{"compound": "CaInP", "space_group": "P4/nmm", "method": "r2SCAN+rVV10", "In NQCC (absolute value) [MHz]": 430, "highest pure quadrupole resonance frequency of indium [MHz]": 71.7, "V_zz at the P nucleus [×10²¹ V/m²]": 4.48, "asymmetry parameter η of the P EFG tensor": 0.00}